First-principles data

gaseous BH2(NHtBu), name: (tert-butylamino)borane by G0W0@ωB97X-D3(BJ)//ωB97X-D3(BJ) → BE of occupied level 7 (levels counted from the highest, degeneracies grouped) 13.7 eV, BE of occupied level 8 (levels counted from the highest, degeneracies grouped) 14.2 eV, BE of occupied level 9 (levels counted from the highest, degeneracies grouped) 14.5 eV, BE of occupied level 10 (levels counted from the highest, degeneracies grouped) 15.4 eV, BE of occupied level 11 (levels counted from the highest, degeneracies grouped) 16.4 eV, BE of occupied level 12 (levels counted from the highest, degeneracies grouped) 17.6 eV